| formula | space group | system | method | remark | result | expt. |
|---|---|---|---|---|---|---|
| nitrogen segregated at the Rh(111)∥Ti(0001) coincidence interface | - | one solute atom per 1.00 nm², matched at 16:13 surface cells, rotated by 13.9°, Ti strained by 1.6% and 1.6% | DFT-r2SCAN | this method missed its lab check; an idealized interface, with no sites tried inside the Ti; a lower, rearranged form isn't counted; the conductor would break within itself first | ΔW_sep per solute atom (Rice-Wang), solute on the Ti fracture surface, negative for embrittlement -1.03 eV; solute-induced change in work of separation, with the solute on the Ti side after fracture -0.16 J/m^2 | - |
| hydroxylated α-cristobalite SiO2(101) (single silanols, 4.9 OH/nm²) | - | band of the Si-O stretch of OH bonded to Hf and Si (mixed with the motion of the slab's own bonds; one mode per cell) at the reacting site before the step O-HfCl3* + H2S → O-HfCl2(SH)* + HCl (earlier: HfCl4 binds at O-H and loses Cl as HCl), 1.6 nm² cell | rev-vdW-DF2 | not checked against measurements; less sure, as it couples to atoms that were held | IR intensity per cell from the dynamic dipole normal to the surface 47 km/mol | - |
| hexagonal GaN | - | Ca_Ga-P_N pair, charge +1, C1 symmetry, local vibrational mode: the 2nd highest of 3, in a phonon gap | PBEsol at r2SCAN's lattice | its lab check passed, but had no case like this | harmonic vibrational wavenumber 438 1/cm | - |
| amorphous In-Ga-Zn oxide (In:Ga:Zn = 1:3:2) | - | In atom (bonded to 4 O; 2.52 Å from the defect) at interstitial H (charge -1; as H on metal; nearest metals Ga at 1.5 Å, Zn at 2.5 Å, In at 2.5 Å, Ga at 3.0 Å and Zn at 3.4 Å) | HSE06 on r2SCAN geometries | such values missed their lab check, which had only other elements; a learned potential made the glass; usually not the lowest form at this charge | ¹¹⁵In NQCC (C_Q) 245 MHz | - |
| 4H-SiC | - | Co_Si center, on the hexagonal site of Si, net spin 0 μB at charge +1 and 1 μB at charge 0 | DFT-r2SCAN | this method missed its lab check | E(0/+) - E_VBM 0.79 eV; E_CBM - E(0/+) 1.82 eV | - |
| dangling bond on a Ga atom back-bonded to two As and one O, near the interface between Al2O3 and GaAs(001) terminated by Ga | - | 0.5 Å into the GaAs from interface 2, the lower cation-terminated (001) face of GaAs against Al2O3, total charge 0, reaction: Ga• + H2O → Ga-OH + H | DFT-r2SCAN | one path at one site in one model; the released atom ends up bonded, not free; the products have a lower arrangement; not checked against measurements | FS energy referenced to the separated reactants, neutral dangling bond and gas-phase H2O -0.12 eV | - |
| N-decorated O vacancy near the interface of amorphous SiO2 on amorphous InGaZnO4 (interface model 2) | - | 1.2 Å into the amorphous InGaZnO4 from interface 1 | DFT-HSE06 | one site in one model; one charge is only metastable; the glass itself may hold the carrier; this method missed its lab check | (0/-1) charge transition level above the a-InGaZnO4 VBM 2.78 eV | - |
| aqueous deprotonation with ligand loss [YCl2(H2O)6]⁺ → [YCl2(OH)(H2O)4] + H2O + H⁺ | - | - | r2SCAN-D4/SMD//B3LYP-D4 with no outer waters and a literature proton hydration energy | the same calculation in ωB97M-V/SMD missed its lab check; the method's mean absolute error on like measurements is 4.0 log units | −log₁₀ Ka (T = 25 °C) 9.3 | - |
| gas-phase reaction Al(C2H5)2(dmap) → Al(CH3N(CH3)CHCH(CH3)O)(C2H5) + C2H6 | - | dmap: 1-dimethylamino-2-propoxide | CCSD(T)//PBE0-D3(BJ) | not checked against measurements | reaction enthalpy ΔrH at T = 298 K 157.8 kJ/mol | - |
| CH2NH adsorbed on Al-terminated Al3Ta(110) | - | - | rev-vdW-DF2 | this method missed its lab check on binding energies | adsorption Gibbs free energy ΔG_ads(T, p) at T = 200 °C and p = 10 Pa, harmonic approximation -0.22 eV; adsorption Gibbs free energy ΔG_ads(T, p) at T = 300 °C and p = 10 Pa, harmonic approximation 0.05 eV; adsorption Gibbs free energy ΔG_ads(T, p) at T = 400 °C and p = 10 Pa, harmonic approximation 0.32 eV | - |
| pair of (110)-oriented C11b MoSi2 crystals joined through 3 atomic (111) planes of B1-structure TiN with N termination | - | listed from the bottom up, matched at 3:7:3 surface cells, strained by up to 0.8%, each crystal's close-packed rows turned from the last one's by 19° then 19° | r2SCAN + Landauer transport | this method missed its lab check on sharp joins of pure metals; an idealized interface; sensitive to the cell, as the crystal has few channels | area-specific resistance 19.6 fΩ m²; 1 − T̄ (T̄ = mean electron transmission probability) 69.1 %; area-normalised Landauer conductance, G/A 0.03529 ×10¹⁵ S/m² | - |
| Al-for-B substitution in a suspended h-BN monolayer | - | - | DFT-HSE06 | depends on the cell's size; not checked against measurements | formation energy when neutral (from fcc Al and α-B) 2.73 eV | - |
| Ga1 In1 O4 Zn1 | P2/m | v_In center, with its cations ordered, in its lowest form at each charge | DD-r2SCAN | a doubtful state; the supercell may bias an open shell's anisotropy; not checked against measurements | slope of the defect formation energy versus biaxial strain in the (001) plane (tensile positive) for charge state 0 75 meV/%; slope of defect formation energy vs. axial tensile strain, uniaxial stress in the [100] direction, q = 0 23 meV/% | - |
| HF on fluorinated bixbyite In2O3(111) (10.1 F/nm²) | - | coverage 0.56 per nm², intact | rev-vdW-DF2//r2SCAN+rVV10 | not checked against measurements; one of several forms of this termination | Ead (negative values indicate attraction to the surface) -0.97 eV | - |
| gas-phase electron-impact dissociative ionization SeO(OH) + e⁻ → O⁺ + Se(OH) + 2e⁻ | - | - | r2SCAN-D4//ωB97X-D3(BJ) | not checked against measurements | thermodynamic threshold (T = 0 K) 18.03 eV | - |
| model 4 of SiO2 on polar 4H-SiC surfaces | - | C atom (bonded to 1 H at 1.09 Å and 2 C at 1.53 Å; 0.7 Å from the defect's centre; 0.7 Å into the 4H-SiC from the interface at the Si face (0001) of 4H-SiC) at a regular C-C bond with added H (charge 0; spin moment 1 μB; 1.0 Å into the 4H-SiC from the interface at the Si face (0001) of 4H-SiC) in a stack | DFT-HSE06 | one small model of the interface; the passivant doesn't stay bonded at the defect; the named bond stays whole, and another breaks | C IAO charge (ground state) -0.22 e | - |
| gas-phase ligand exchange Ir(C2H4)2Cp + AlH3 → IrH(C2H4)2 + AlH2Cp | - | - | transition-state theory with Eckart tunneling on PBE0-D3(BJ)//ωB97X-D3(BJ) | not checked against measurements; one step's saddle wasn't found in DFT | log10(k∞/cm³ molecule⁻¹ s⁻¹) at 100 °C -20.7; log10(k∞/cm³ molecule⁻¹ s⁻¹) at 200 °C -17.8; log10(k∞/cm³ molecule⁻¹ s⁻¹) at 300 °C -16.6; log10(k∞/cm³ molecule⁻¹ s⁻¹) at 400 °C -16.0 | - |
| reaction Ru(hfac)2(CO)2* → Ru(CF3C(O)CC(CF3)O)(hfac)(CO)2* + H* on Ru(0001) | - | hfac: hexafluoroacetylacetonate | harmonic transition-state theory on RPBE//rev-vdW-DF2 | - | log10(k_rev/s⁻¹) at 300 °C, per site at unit coverages -4.7; log10 of the reactive sticking probability at 300 °C -25.9 | - |
| amorphous Al2O3 with 7.2 F per nm² | - | surface Al atom (bonded to 4 O and F, and to O of the adsorbate; 1.9 Å below the adsorbate-free surface's top heavy atom) beside intact adsorbed N2O, coverage 0.90 per nm² | r2SCAN ΔSCF on r2SCAN+rVV10 geometries | its lab check passed, but had no case like this; one small patch, and a learned potential made the glass; the surface is metastable, as it has a lower form; its calibration, in a metal, may not carry over | Al 2p3/2 core-level binding energy (CLBE, from the surface's pre-adsorption vacuum level, aligned to one measured peak) 82.07 eV | - |
| W | Im-3m | W-site Mo impurity at the mixed dislocation (b = 1/2⟨111⟩, character angle 71°), Burgers vector 1/2⟨111⟩, line along ⟨111⟩, glide plane (110), one defect per 8.2 Å of line | r2SCAN on PBEsol geometries | this method missed its lab check | Eb to the dislocation, positive if attractive 0.11 eV | - |
| Ni | Fm-3m | - | r2SCAN+rVV10 | - | E_coh per atom 4.85 eV/atom | cohesive energy 4.44 eV per atom (0 K) |
| interstitial H in amorphous In-Ga-Zn oxide (In:Ga:Zn = 3:1:1) | - | charge +1, as a hydroxyl whose O is bonded to In at 2.13 Å, In at 2.21 Å, In at 2.33 Å, with the next O 1.36 Å from H | DFT-r2SCAN | a learned potential made the glass; this method's wavenumbers just missed their lab check | harmonic O-H stretching frequency 2151 1/cm; oxygen–hydrogen bond length 1.050 Å; net charge on H by Bader partitioning 0.63 e | - |
| the reaction Mo(CH2CHCH2)(CO)2* → Mo(CO)2* + CH2CHCH2* on Mo(110) | - | - | optB88-vdW//rev-vdW-DF2 | the same calculation in rev-vdW-DF2 missed its lab check; the barrier may be too low, as DFT didn't follow the whole path | activation barrier relative to the adsorbed reactant 0.67 eV | - |
| wurtzite Al0.67Sc0.33N doped with Zn on 12.5% of cation sites and charge-compensated by vacancies on 4.17% of the N sites | - | stress-free, one quasi-random Al26Sc16Zn6N46 cell, uniform polarization reversal through the layered hexagonal structure | DFT-r2SCAN | - | Psp (half the switching charge along c) 88.2 μC/cm² | - |